Computed values

Zn diffusion along the coincidence interface of Cu(111) with Ti(0001), surface cell ratio 4:3, misorientation 30°, Ti strain ε1 = -0.6%, ε2 = -0.6%
functional: RPBE
remark: the same calculation in r2SCAN missed its lab check; an idealized interface
migration barrier of the Zn_Cu–V_Cu complex in the [-101] direction: 0.60 eV
migration barrier of the Zn_Cu–V_Cu complex in the [1-21] direction: 0.60 eV